{"formula": "aqueous-phase [Cu(CN)(H2O)3]", "case": "roughly tetrahedral, singlet, ligand bound by 1 C; ligand, in any protonation state: cyanide", "xc": "B3LYP-D4/C-PCM with no outer waters", "distance between copper and the coordinating carbon of the ligand [Å]": 1.882, "shortest Cu–O(water) distance [Å]": 2.212, "maximum Cu–O distance to coordinated water [Å]": 2.220}